Computed values

Sn2AuTe3 (No. 71)
functional: PET-OMat-S (machine-learned potential)
remark: without LO-TO splitting
highest phonon wavenumber at q = 0 (without LO–TO splitting): 107 cm⁻¹

AuLuP2 (No. 129)
functional: r2SCAN
V/N: 18.0 Å^3/atom

InIr2Ta (No. 123), on the lattice of TaCo2In
functional: r2SCAN
mean density of states in a window of roughly ±0.2 eV centred on EF: 1.066 states/eV per atom
Fermi velocity averaged over the Fermi surface: 3.212 10⁵ m/s

Fe6MnGe6 (No. 191), +2% uniaxial strain along [11-20], other dimensions held
functional: r2SCAN
magnetic moment: 1.32 Bohr magnetons per atom

Pt2Si3 (P63/mmc), +1% uniaxial strain along [11-20]
functional: LDA (VWN)
theoretical E_gap: 0.00 eV

CH7N7O4 (No. 7), at 4 GPa
functional: rVV10
effective mass of electrons: 2.77 m_e

Ni2Cu2YLa (No. 164)
functional: PET-OMat-S (machine-learned potential)
lowest zone-center optical phonon frequency (negative if imaginary): 74.61 cm⁻¹

InCoHf2 (No. 123), spins alternating (001) planes
functional: HISS
remark: doubtful: it includes the strain energy of another functional's geometry
total energy with respect to the ferromagnetically initialised solution: 1.08 meV per Co atom

Zn4Pd3CoSr2 (No. 115)
functional: PBEsol
formation energy per atom: -0.34 eV atom⁻¹

CTe2 (No. 60)
functional: rVV10
remark: doubtful
effective mass of electrons: 0.59 m_e

Ga4SiC4 (P63mc), +0.75% biaxial strain in the (0001) plane
functional: r2SCAN
V/N: 12.1 Å^3/atom

IrHgTe4 (P2/m)
functional: PBEsol
mean density of states in a window of roughly ±0.2 eV centred on EF: 0.475 states/eV per atom
G_VRH: 22.97 GPa
VRH Young's modulus: 58.43 GPa
polycrystalline Poisson's ratio ν (Hill average): 0.272
polycrystalline longitudinal sound velocity: 2.785 km/s
aggregate shear-wave velocity VS: 1.559 km/s

Hf2IrPdSi2 (Pmn21)
functional: PET-OMat-S (machine-learned potential)
V/N: 16.1 Å^3/atom

Cu6AgCo (No. 25)
functional: HSE06
magnetic moment: 0.00 Bohr magnetons per atom

Sn3Nb2S3Se7 (No. 156)
functional: r2SCAN+rVV10
mass density: 5.555 g cm⁻³
average nearest-neighbor distance: 2.625 Å
length of lattice vector a: 3.664 Å
cell parameter along the c axis: 30.61 Å
average Nb-site bond length (6 nearest neighbors): 2.587 Å

ordered ScSn0.75Ge0.25 (No. 25)
functional: PBEsol
V/N: 21.9 Å^3/atom